DFT results

an optimally tuned hybrid (PBE-based) run on yttrium scandate (P63cm) finished: tuned amount of Fock exchange in the short range = 27.5 %, mean-square spread of the Wannier orbital chosen for optimal tuning = 1.20 Å²
an optimally tuned hybrid (PBE-based) run on GaSeCl (P-3m1) finished: tuned amount of Fock exchange in the short range = 44.5 %, mean-square spread of the Wannier orbital chosen for optimal tuning = 1.37 Å²
an optimally tuned hybrid (PBE-based) run on LiCu3Re6Te3S8 (R-3c) finished: tuned amount of Fock exchange in the short range = 27.8 %, mean-square spread of the Wannier orbital chosen for optimal tuning = 3.43 Å²
an optimally tuned hybrid (PBE-based) run on K2Cu3S2Br (R-3m) finished: tuned amount of Fock exchange in the short range = 26.2 %, mean-square spread of the Wannier orbital chosen for optimal tuning = 1.77 Å²